First-principles data

- Co3FeO8 (space group Cc): r2SCAN+U formation energy per atom -0.9 eV per atom
- Au5Zn2Ga2 (space group C2/m): r²SCAN formation energy per atom -0.2 eV per atom
- Ta2V3Pt (space group P63/mmc): r²SCAN formation energy per atom -0.4 eV per atom
- K4Y3ScS8 (space group R-3m): r2SCAN+rVV10 formation energy per atom -2.2 eV per atom
- Ti10BBi6 (space group P-31m): r²SCAN formation energy per atom -0.3 eV per atom
- Ta2Cr3Ge (space group R-3m): r²SCAN formation energy per atom -0.1 eV per atom
- Ca2AuP (space group R-3m): r2SCAN+rVV10 formation energy per atom -1.0 eV per atom
- K5TlF8 (space group I-4): r²SCAN formation energy per atom -2.7 eV per atom
- CrNpOSe2 (space group C2/m): r²SCAN formation energy per atom -2.0 eV per atom
- Rb3Y3US8 (space group R-3m): r2SCAN+rVV10 formation energy per atom -2.1 eV per atom
- TiNi6Zn5 (space group P2/m): r²SCAN formation energy per atom -0.3 eV per atom
- In2GaTiBr6 (space group P-1): r2SCAN+U+rVV10 formation energy per atom -0.9 eV per atom
- Ca2Os2O7 (space group C2): r²SCAN formation energy per atom -2.0 eV per atom
- Y2Ni9In (space group Cmmm): r²SCAN formation energy per atom -0.3 eV per atom
- La4GeS3 (space group R-3m): r2SCAN+rVV10 formation energy per atom -2.1 eV per atom
- Li3ReH6 (space group Cmc21): r²SCAN formation energy per atom -0.3 eV per atom
- C15H9BrCrO3 (space group P-1): r2SCAN+rVV10 formation energy per atom -0.2 eV per atom
- Bi14CrO24 (space group P1): r²SCAN formation energy per atom -1.4 eV per atom
- Sc3TiIr4 (space group P4/mmm): r²SCAN formation energy per atom -1.1 eV per atom
- Ag5Br4Cl2 (space group C2/m): r2SCAN+rVV10 formation energy per atom -0.4 eV per atom
- CsLi2Br3 (space group Immm): r2SCAN+rVV10 formation energy per atom -1.8 eV per atom
- Sr2Co2O5 (space group Pm): r2SCAN+U formation energy per atom -2.1 eV per atom
- CsMgPO4·6H2O (space group F-43m): r²SCAN formation energy per atom -1.5 eV per atom
- Ca2Au3Zn4Ga (space group P-4m2): r²SCAN formation energy per atom -0.5 eV per atom
- AuN2Te (space group P-1): r2SCAN+rVV10 formation energy per atom 0.0 eV per atom
- TaPd8Al2 (space group C2/m): r²SCAN formation energy per atom -0.6 eV per atom
- Na2NpSbSe4 (space group P2/m): r2SCAN+rVV10 formation energy per atom -1.2 eV per atom
- ordered Hg0.5Zn0.5S (space group P3m1): r²SCAN formation energy per atom -0.6 eV per atom
- Ca7CrN6 (space group Pbcn): r²SCAN formation energy per atom -1.0 eV per atom
- EuCrPoO6 (space group P-31c): r²SCAN formation energy per atom -1.9 eV per atom
- CuIrF6 (space group P-1): r2SCAN+U formation energy per atom -1.8 eV per atom
- VCo3 (space group P63/mmc): r²SCAN formation energy per atom 0.0 eV per atom